compound & case & method & isotropic component of the boron-11 hyperfine interaction [MHz] & b(¹¹B) (A∥ = a + 2b) [MHz] & ¹¹B quadrupolar coupling constant C$_Q$ [MHz] & Voronoi atomic spin population ρ [electrons] \\
\hline
hexagonal BN & $\mathrm{Mg_{B}}$–$\mathrm{C_{N}}$, at the measured lattice, charge +1, spin 1/2, about Cs symmetry, nucleus: B with 3 N at 1.44 Å, 1.44 Å from the atom with the most spin, mean of 2 alike & PBEsol on HSE06 geometries & -5.26 & 3.72 & 3.44 & 0.010 \\